Computed values

[DFT (r2SCAN)] Hf4NbC2N3 [Cm], (010) surface, 4.5 Å film: surface energy = 1.79 J m⁻²
[r2SCAN+D3(BJ)] Zr4CN3(110) surface [P4/mmm], 9.2 Å film: surface energy = 1.93 J m⁻²
[PBEsol+D3(BJ)] Na2ZnPH(100) surface [P2_1/m], 17.9 Å film (remark: doubtful: it includes the strain energy of another functional's geometry): surface energy = 0.56 J m⁻²
[DFT (LDA)] Au6Sn3Bi [Cmc21], (010) surface, 10.8 Å film (remark: doubtful: it includes the strain energy of another functional's geometry): surface energy = 0.85 J m⁻²